Calculated properties

r2SCAN meta-GGA run on SnTi2V [Ama2] finished: maximum ρλ over the transport axes = 41.0 ×10⁻¹⁶ Ω m²
r2SCAN meta-GGA run on IrPtRh2 [Pmmm] finished: electronic density of states at the Fermi level N(EF) = 1.12 per eV per atom
r2SCAN meta-GGA run on AlNiPd2 [Fmmm] finished: magnetic moment = 0.00 μ_B/atom
r2SCAN+U shifted to the HSE06 gap run on FFeO [P21/c] finished: RI (long-wavelength limit) = 2.00, high-frequency dielectric constant = 3.98, real refractive index (589 nm) = 2.08, Δn (long-wavelength limit) = 0.123, birefringence Δn at 589 nm = 0.156, Abbe's number = 16
r2SCAN meta-GGA run on D023 MnPd3 [I4/mmm] finished: electronic density of states at the Fermi level N(EF) = 0.77 per eV per atom
r2SCAN meta-GGA run on Co5Ru [Amm2] finished: mean Bader charge on cobalt atoms = 0.05 e, mean Bader charge on ruthenium atoms = -0.27 e
r2SCAN meta-GGA run on CrPt6Sn [P4/mmm] finished: maximum ρλ over the transport axes = 11.5 ×10⁻¹⁶ Ω m², degree of transport spin polarisation = 18 %
r2SCAN meta-GGA run on Ga11Ti5 [P4mm] finished: volume per atom = 15.4 Å³/atom
r2SCAN meta-GGA run on MgCdSi2As4 [I-4] finished: C16 = -0.8 GPa
r2SCAN meta-GGA run on InLa2Pd2 [Cmmm] finished: dNN(Pd–Pd) = 2.83 Å, dNN(Pd–In) = 2.90 Å, dNN(La–Pd) = 3.00 Å
r2SCAN+rVV10 run on AgCsTe2 [C2/m] finished: computed minimum direct band gap = 0.56 eV, computed SOC-corrected band gap = 0.29 eV
r2SCAN meta-GGA run on Ag5In2Sr [Immm] finished: dNN(Ag–In) = 2.76 Å, dNN(Sr–Ag) = 3.48 Å
r2SCAN+rVV10 run on GdHgKS3 [Cmcm] finished: size of the spin moment per gadolinium atom with spin-orbit interaction included = 6.94 μ_B
r2SCAN+U run on O3Ti2 [Immm] finished: magnetic moment = 0.00 μ_B/atom
r2SCAN meta-GGA run on Ag4MgY3 [P4/mmm] finished: shear modulus G = 22.2 GPa, modulus of elasticity = 60.1 GPa, Poisson coefficient = 0.36, D_calc = 6.65 g cm⁻³, bulk modulus under hydrostatic loading = 69.1 GPa, universal anisotropy index A^U = 0.31
r2SCAN+rVV10 run on LuMnSe3Tl [Cmcm] finished: magnetic moment = 0.00 μ_B/atom
r2SCAN+rVV10 run on C22H18Cr2HgO10 [P-1] finished: mean Bader charge on chromium atoms = 1.20 e, mean Bader charge on mercury atoms = 0.21 e, mean Bader charge on hydrogen atoms = 0.08 e, mean Bader charge on carbon atoms = 0.36 e, mean Bader charge on oxygen atoms = -1.21 e
r2SCAN meta-GGA run on CaCoNiB2 [I-4m2] finished: plasma frequency = 4.11 eV, root mean square (RMS) electron velocity on the Fermi surface = 4.92 ×10⁵ m/s, interconnect figure of merit ρλ = 15.1 ×10⁻¹⁶ Ω m², smallest principal plasma frequency = 3.78 eV, max. plasma freq. = 4.69 eV, resistivity–mean free path product along the best axis = 11.3 ×10⁻¹⁶ Ω m²
r2SCAN+rVV10 run on SrCe3S6 [P21/m] finished: volume per atom = 25.8 Å³/atom
r2SCAN meta-GGA run on Pd4Se8Sn [F-43m] finished: C11 = 53.6 GPa, C12 = 43.0 GPa, C44 = 18.7 GPa
r2SCAN meta-GGA run on Sc2MgZr5 [Amm2] finished: electric field gradient Vzz at Mg = 0.64 ×10²¹ V/m², Mg quadrupolar asymmetry parameter ηQ = 0.86, abs(CQ) for Mg = 3.08 MHz, highest Mg NQR frequency = 0.834 MHz
r2SCAN meta-GGA run on AgAuC2Zr4 [Amm2] finished: volume per atom = 16.7 Å³/atom
r2SCAN meta-GGA run on AuNbRh2 [Pmmn] finished: imaginary part of the dielectric constant due to interband transitions at 3 eV = 30, imaginary part of the dielectric constant due to interband transitions at 5 eV = 8.7
r2SCAN meta-GGA run on Fe3Ni4 [I4/mmm] finished: imaginary part of the dielectric constant due to interband transitions at 3 eV = 15, imaginary part of the dielectric constant due to interband transitions at 5 eV = 5.7
r2SCAN meta-GGA run on Al2Ba3Sn4 [C2/m] finished: solar energy absorption of an opaque layer = 50 %, daylight transmission at 10 nm thickness = 20 %, width of the hyperbolic frequency range = 0.00 eV, average interband contribution to Im(ε) in the 800–2500 nm range = 16
r2SCAN meta-GGA run on V2WB6 [P6/mmm] finished: 3d orbital population per V atom (occupied states) = 3.9, mean energy of the filled vanadium 3d states measured from the Fermi level = -3.34 eV, 5d orbital population per W atom (occupied states) = 4.9, mean energy of the filled tungsten 5d states measured from the Fermi level = -5.20 eV, 2p orbital population per B atom (occupied states) = 2.6, mean energy of the filled boron 2p states measured from the Fermi level = -6.79 eV
r2SCAN meta-GGA run on ordered Ba0.5Ca0.5RhN [P-4m2] finished: plasma frequency = 4.93 eV, root mean square (RMS) electron velocity on the Fermi surface = 6.81 ×10⁵ m/s, interconnect figure of merit ρλ = 14.1 ×10⁻¹⁶ Ω m², smallest principal plasma frequency = 1.77 eV, max. plasma freq. = 5.90 eV, resistivity–mean free path product along the best axis = 9.95 ×10⁻¹⁶ Ω m²
r2SCAN meta-GGA run on BiRh2Sn [P21/c], 119Sn Mössbauer spectrum finished: Sn IS vs. CaSnO3 or SnO2 = 1.73 mm/s, quadrupole splitting (QS) at the Sn site = 0.76 mm/s, electric field gradient Vzz at Sn = 8.00 ×10²¹ V/m², Sn quadrupolar asymmetry parameter ηQ = 0.99
r2SCAN meta-GGA run on Au3MgY2 [P-3m1] finished: 4d orbital population per Y atom (occupied states) = 2.3, mean energy of the filled yttrium 4d states measured from the Fermi level = -2.71 eV, 5d orbital population per Au atom (occupied states) = 9.6, mean energy of the filled gold 5d states measured from the Fermi level = -4.98 eV
r2SCAN meta-GGA run on Am2FrLiO4 [Cmcm] finished: N_6d(EF) of Am in states/(eV·Am atom) = 0.043, N_5f(EF) of Am in states/(eV·Am atom) = 0.74, N_2p(EF) of O in states/(eV·O atom) = 0.050
r2SCAN meta-GGA run on AuInSrZn2 [Imm2] finished: C_abs/V of a small sphere in water (400–700 nm) = 25 μm²/μm³, C_abs/V of a small sphere in water (700–1350 nm) = 4.5 μm²/μm³
r2SCAN+U run on MnNpO4 [Cmmm] finished: electric field gradient Vzz at Mn = -3.58 ×10²¹ V/m², Mn quadrupolar asymmetry parameter ηQ = 0.86, abs(CQ) for Mn = 28.6 MHz, highest Mn NQR frequency = 7.73 MHz